DFT results

Q: What does r2SCAN+rVV10 give for a 4-atom Nb cluster on hydroxylated monoclinic HfO2(-111), with 2.3 terminal OH and 2.3 bridging OH per nm² (unreacted with the surface) (remark: this method missed its lab check; rests on an intact structure that is metastable against reacting with the surface)?
A: The total energy difference, heaped or upright configuration minus flat-lying configuration is 0.55 eV.